Calculations on fluorine diffusion from below toward the Al(111) surface (θ_F = 2.0 nm⁻², IS: lowest subsurface minimum at depth ≤ 2.15 Å, FS: lowest on-surface minimum) with rev-vdW-DF2 + harmonic transition-state theory (remark: not checked against measurements) yield a log₁₀ rate constant (s⁻¹) at 200 °C of 9.3, a log₁₀ rate constant (s⁻¹) at 300 °C of 9.9 and a log₁₀ rate constant (s⁻¹) at 400 °C of 10.3. With BEEF-vdW + harmonic transition-state theory on rescaled rev-vdW-DF2 geometries and vibrations, we obtain for out-diffusion of H at the tetragonal MoSi2(112) surface with Si termination (1.2 hydrogen atoms nm⁻², deeper (2.15–4.3 Å) to shallow (≤ 2.15 Å) subsurface site, each the most stable in its range, no quantum tunneling) (remark: not checked against measurements) a log₁₀ rate constant (s⁻¹) at 200 °C of 12.7, a log₁₀ rate constant (s⁻¹) at 300 °C of 12.8 and a log₁₀ rate constant (s⁻¹) at 400 °C of 12.9. With r2SCAN+rVV10 + harmonic transition-state theory on rescaled rev-vdW-DF2 geometries and vibrations, we obtain for near-surface B migration away from the bulk at Al-terminated θ-CuAl2(001) (boron at 1.4 atoms per nm², moving from its lowest energy minimum at depths of 2.15 to 4.3 Å to its lowest at depths up to 2.15 Å) (remark: not checked against measurements) a log₁₀ rate constant (s⁻¹) at 200 °C of 6.0, a log₁₀ rate constant (s⁻¹) at 300 °C of 7.2 and a log₁₀ rate constant (s⁻¹) at 400 °C of 8.1. With transition-state theory on PBE0-D3(BJ) with Lindemann falloff, we obtain for the gas-phase reaction Al(CH3CH(CH3)O)(N(CH3)2)2 → AlH(N(CH3)2)2 + CH3C(CH3)O (remark: the same calculation in ωB97M-V missed its lab check on main-group rates; the saddle lies below the separated products) a log10 of the pressure-dependent rate constant in s⁻¹ at 300 °C and 100 Pa of N2 of -0.3.